monoclinic MnZnF$_{4}$ (010) surface (space group P2$_{1}$/c), 7.2-Å-thick slab by SOGGA (remark: not the ground state) → net moment 0.83 μB/atom
cubic MgZnPt$_{6}$ (space group Fm$\bar{3}$m) by OFR2 → volume 14.8 Å³/atom